CeNi2SiGe (I4mm), +1.12% shear strain between [001] and [110]; PBE; mean distance to the nearest neighbour: 2.484 Å; shortest distance from Ni to its first shell of neighbours: 2.313 Å; longest distance from Ni to its first shell of neighbours: 2.399 Å